{"formula": "4H-SiC", "case": "O_{i}-O_{C} complex, polytype 4H, defect charge 0, C position with 4-fold Si coordination at 1.89 Å", "xc": "DFT (r2SCAN)", "remark": "such values missed their lab check; the frozen core may make Si's shifts 10 to 20% too large", "initial-state Si 2p core-level shift (CLS) in binding energy vs. pristine bulk, mean over 4 atoms 2.1 Å from the defect centre [eV]": 0.27, "initial-state ΔBE(Si 2p) vs. defect-free crystal (single atom at r = 3.1 Å from defect center) [eV]": 0.21, "initial-state ΔBE(Si 2p) vs. defect-free crystal (single atom at r = 3.6 Å from defect center) [eV]": 0.03}
{"formula": "Ru(0001), with a quarter layer of O in hcp hollows (2×2)", "case": "N atom (in C2H6N; bonded to 2 C, and to 2 Ru of the surface) of the adsorbed product of the step Ti(NMe2)4 → Ti(NMe2)3* + NMe2*, coverage 0.99 per nm²", "xc": "RPBE ΔSCF on r2SCAN+rVV10 geometries", "remark": "its lab check passed, but had no case like this; the product may have lower forms", "E_B(N 1s) (E_F = 0, calibrated to one experimental line) [eV]": 398.70}
{"formula": "CH3N(C)CH2* dissociation to CH2N(C)CH2* + H* on Ni-terminated δ-Ni2Si(100) (cell axes ordered b < a < c)", "xc": "rev-vdW-DF2", "remark": "not checked against measurements", "reaction energy for separately adsorbed reactants and products [eV]": 0.35}
{"formula": "a free-standing (001) film of 6 cation layers cut from polar orthorhombic (Pca21) ZrO2", "case": "polar axis c, with 1 NH3 taken up on each face per 27 Å² cell, faces named by its polarization as cut", "xc": "r2SCAN on r2SCAN+rVV10 geometries", "remark": "not checked against measurements", "relative energy of the parent bulk polymorph, referenced to bulk monoclinic P21/c [meV per cation]": 50.0}
{"formula": "slab model of the tetragonal HfO2 (110) surface (P42/nmc, free-standing, 7 cation layers)", "case": "indices in the a, b, c = 3.6, 3.6, 5.2 Å setting, adsorbate-free, no symmetry breaking allowed", "xc": "one-shot HSE06 on r2SCAN+rVV10 orbitals and geometries", "remark": "not checked against measurements; keeps its phase only while its symmetry is held; the k-mesh can miss a band edge", "electron affinity E_vac − E_C (bulk E_C, avg. of both faces) [eV]": 2.69}
{"formula": "reduced-density amorphous InGaZnO4 (ρ = 5.53 g cm⁻³)", "case": "O atom (bonded to 1 In, 2 Ga and 1 Zn; to 1 In, 1 Ga and 1 Zn without the defect; 2.29 Å from the defect) at interstitial H (charge -1; as a hydroxyl; nearest metals Ga at 2.4 Å, Zn at 2.5 Å, Ga at 2.7 Å, In at 2.9 Å and Zn at 3.0 Å)", "xc": "LAK on r2SCAN geometries", "remark": "such values missed their lab check; a learned potential made the glass; metals trap two of the electrons, and in HSE06 such forms are almost never as stable as charge +1; includes a lasting rearrangement of the glass", "¹⁷O quadrupolar coupling constant C_Q [MHz]": -4.05}
{"formula": "bixbyite In2O3", "case": "point defect Mo_{In}, minimum-energy configuration at every charge state", "xc": "DD-r2SCAN", "remark": "not checked against measurements", "relaxation volume in charge state +2 with the Fermi level at the valence band maximum [Å^3]": -2.3, "relaxation volume at charge +2, Fermi level at the bottom of the conduction band [Å^3]": 9.1}
{"formula": "Ir(111), with a quarter layer of O in fcc hollows (2×2)", "case": "C atom (bonded to H and 2 O) of intact adsorbed HCOOH, coverage 0.98 per nm²", "xc": "r2SCAN+rVV10", "C–H bond length [Å]": 1.09, "minimum bond distance r_min(C–O) [Å]": 1.23, "longest C–O bond [Å]": 1.29, "height relative to the topmost heavy atom of the surface before adsorption [Å]": 2.0}
{"formula": "monoclinic Ga2O3", "case": "atom: O with 4 Ga at 1.87 to 2.08 Å", "xc": "r2SCAN ΔSCF", "remark": "such values missed their lab check", "O 1s core-level shift with respect to the site-averaged pristine bulk value [eV]": 0.10}
{"formula": "porous organosilicate glass (SiCOH) with two methyl groups to three Si (modelled as Si27C18O45H54)", "case": "reaction Si-CH3 + H2O → Si-OH + CH4 of one molecule with one Si-CH3 bond, at one 1.84 Å bond picked as typical, with the attacked Si bonded to 3 O and 1 C, and the leaving C to 3 H and 1 Si at angles of 111°, 111° and 111° to the bond", "xc": "PBE0-D3(BJ) on r2SCAN+rVV10 geometries", "remark": "the glass is a bond-switching model", "calculated gamma-point energy gap of the simulation cell before exposure to the molecule [eV]": 7.82, "calculated Γ-point band gap of the supercell in the pre-reaction complex [eV]": 7.57, "calculated Γ-point band gap of the cell at the transition state [eV]": 7.25, "calculated zone-centre energy gap of the cell at the product geometry [eV]": 7.88}
{"formula": "fluorinated MgO(111), with 13.1 bridging F per nm²", "case": "band of the antisymmetric Mg-F stretch of F bonded to three Mg (mixed with the motion of the slab's own bonds; 15 modes per cell), 0.9 nm² cell", "xc": "DFT (PBEsol)", "remark": "not checked against measurements", "IR intensity per cell from the dynamic dipole normal to the surface [km/mol]": 0.0}
{"formula": "the reaction TaF5(g) + 5/2 [AlH(CH3)2]2(g) → Ta(s) + 1/2 Al(CH3)3(g) + 4 Al(CH3)2F(g) + 1/2 Al(CH3)F2(g) + 5/2 H2(g)", "xc": "r2SCAN+rVV10//rev-vdW-DF2", "remark": "this method missed its lab check, putting depositions too far uphill", "electronic reaction energy ΔE_r [eV]": 0.30, "thermodynamic driving force as ΔG of reaction at 200 °C, each gas at 1 bar [eV]": -2.80, "thermodynamic driving force as ΔG of reaction at 300 °C, each gas at 1 bar [eV]": -3.41, "thermodynamic driving force as ΔG of reaction at 400 °C, each gas at 1 bar [eV]": -4.01}
{"formula": "SiHI_ads → SiH_ads + I_ads on silicon-terminated tetragonal MoSi2(112)", "xc": "optB88-vdW//rev-vdW-DF2", "remark": "the same calculation in rev-vdW-DF2 missed its lab check; the surface itself rearranges", "forward activation barrier from the adsorbed reactant [eV]": 0.20}
{"formula": "reaction RuH2(PF3)4(g) + SiH3CH3(g) → RuSi(s) + 4 PF3(g) + 2 H2(g) + CH4(g)", "xc": "ωB97M(2) with measured sublimation enthalpies and rev-vdW-DF2's formation energy of the solid", "remark": "the same calculation in ωB97M-V missed its lab check", "enthalpy change of the reaction at 298 K [eV]": 0.99}
{"formula": "wurtzite AlN doped with 16.7% In on the cation sites", "case": "(0001)-oriented film at +3% biaxial strain, single Al40In8N48 special quasirandom structure", "xc": "DFT-LDA", "remark": "not checked against measurements", "ε_11^S (static, ⊥ c)": 9.36, "static dielectric tensor component ε_33 at fixed strain": 10.89}
{"formula": "gas-phase reaction Sn(allyl)Cl3 → SnCl3 + allyl", "xc": "ωB97M(2)//PBE0-D3(BJ)", "remark": "not checked against measurements", "DH_298 (bond dissociation enthalpy) [kJ mol⁻¹]": 227.2}
{"formula": "gaseous RhMeF2⁺", "case": "quartet, cation of: difluoro(methyl)rhodium", "xc": "B2GP-PLYP-D3(BJ)//ωB97X-D3(BJ)", "remark": "the doublet is spin-contaminated, so the true gap may differ much", "doublet-state electronic energy with respect to the quartet state [eV]": 0.56}
{"formula": "the reaction Ti(C6H6)* → Ti* + C6H6* on Al-terminated Al3Ti(110)", "xc": "RPBE//rev-vdW-DF2", "remark": "the saddle has no imaginary mode on a rigid slab", "forward activation barrier from the adsorbed reactant [eV]": 2.02}
{"formula": "the gas-phase dissociative ionization e⁻ + MoCp2F2 → MoCpF2 + Cp⁺ + 2 e⁻", "xc": "r2SCAN-D4//ωB97X-D3(BJ)", "remark": "not checked against measurements; a ground state's spin is unsure", "minimum energy thermochemically required for the reaction at 0 K [eV]": 10.65}
{"formula": "NH2N* dissociation to NHN* + H* on the TiN(100) surface exposing both N and Ti", "xc": "optB88-vdW//rev-vdW-DF2", "remark": "the same calculation in rev-vdW-DF2 missed its lab check", "forward activation barrier from the adsorbed reactant [eV]": 1.04}
{"formula": "BaPd2As2", "sg": "I4/mmm, tetragonal", "case": "relaxed using the r2SCAN functional", "xc": "DFT (PBEsol)", "areal ballistic conductance for transport normal to the (001) plane [×10¹⁵ S/m²]": 0.195, "areal ballistic conductance for transport normal to the (100) plane [×10¹⁵ S/m²]": 0.440, "areal ballistic conductance for transport normal to the (110) plane [×10¹⁵ S/m²]": 0.481, "areal ballistic conductance for transport normal to the (101) plane [×10¹⁵ S/m²]": 0.436, "areal ballistic conductance for transport normal to the (111) plane [×10¹⁵ S/m²]": 0.477}
{"formula": "S substituting for Ir at the metastable form of the coincidence interface of IrAl(110) with O-terminated α-quartz SiO2(0001)", "case": "substitution at the most open Ir site, coverage one solute per 1.27 nm², 10 and 6 surface cells matched, relative rotation 0°, SiO2 strained 1.4% and -0.6%", "xc": "DFT (r2SCAN)", "remark": "not checked against measurements; an idealized interface, with no sites tried inside the SiO2; the partner has distorted; the clean interface may be only metastable; the host has moments that may be an artifact", "segregation energy E_seg (zero: solute substituting in bulk IrAl, negative: bound) [eV]": -5.08}
{"formula": "gas-phase reaction SbH2(SMe) → SbH + MeSH", "xc": "PBE0-D3(BJ)", "transition-state imaginary wavenumber (magnitude) [cm-1]": 577, "internuclear distance of the partially broken Sb-H bond in the activated complex [Å]": 1.977, "internuclear distance of the partially broken Sb-S bond in the activated complex [Å]": 2.611, "d(S-H) of the forming bond in the transition state [Å]": 1.528}
{"formula": "CHOH* dissociation to COH* + H* on the CoSi2(110) surface exposing both Co and Si", "xc": "rev-vdW-DF2", "carbon-hydrogen distance in the activated complex (bond being broken) [Å]": 1.63, "magnitude of the imaginary vibrational wavenumber at the saddle point, slab kept rigid [cm-1]": 656, "q_Bader(ads) at the TS [e]": -0.66, "ZPE difference between transition state and initial state [eV]": -0.13}